crystal	theory	remark	result
P63/mmc Sr(10-11) on Fddd RuAl2(001)	r2SCAN+rVV10	this method failed a lab check: work of separation	work of interfacial separation 1.93 J/m^2
ZnTe(110) with a BeTe(100) overlayer	r2SCAN+rVV10 with HSE06 band edges	-	valence-band offset (BeTe minus ZnTe) 0.531 eV; conduction-band offset (BeTe minus ZnTe) 0.881 eV
CsCl-type CaCd	DFT (r2SCAN)	-	theoretical energy band gap 0.00 eV
SrS(100) contacted by NbAs₂(10-1)	r2SCAN+rVV10 with HSE06 band edges	this method failed a lab check: a barrier's change between two metals on one substrate	electron Schottky barrier 2.61 eV; hole Schottky barrier 0.808 eV
Ge(100) with a PrSF(001) overlayer, coincidence cell 2	r2SCAN+rVV10 with HSE06 band edges	4f levels left out	valence-band offset (PrSF minus Ge) -2.42 eV; conduction-band offset (PrSF minus Ge) -1.02 eV
tetragonal BaTiO₃(100) deposited on Rb₂HgO₂(001), coincidence cell 2	r2SCAN+rVV10	-	work of interfacial separation 0.705 J/m^2; shortest nearest-neighbour distance across the interface 1.82 Å; interface dipole 1.81 eV
Nb(100) deposited on VIr₃(100), coincidence cell 4	r2SCAN+rVV10	-	work of interfacial separation 5.22 J/m^2; shortest nearest-neighbour distance across the interface 2.47 Å; Φ(Nb) − Φ(VIr₃) -1.60 eV
Cu₂O(110) with a LaOF(001) overlayer, coincidence cell 2	r2SCAN+rVV10 with HSE06 band edges	-	valence-band offset (LaOF minus Cu₂O) -2.40 eV; conduction-band offset (LaOF minus Cu₂O) 2.04 eV
Pd(100) deposited on Cu₂CdSiTe₄(001)	r2SCAN+rVV10	-	shortest nearest-neighbour distance across the interface 2.53 Å; interface dipole 0.330 eV
film of Re on Cd₂SeTe(001)	DFT (r2SCAN)	-	interfacial energy σ 1.49 J/m^2
AlN₀.₂₇O₁.₀₉/GaN gate stack	r2SCAN with hybrid band edges	a learned potential made the glass; this method failed a lab check: barrier for electrons	electron barrier height 2.18 eV
Fm-3m Au(100) on P63/mmc CuAlO2(10-10)	r2SCAN+rVV10	this method failed a lab check: work of separation	work of interfacial separation 0.869 J/m^2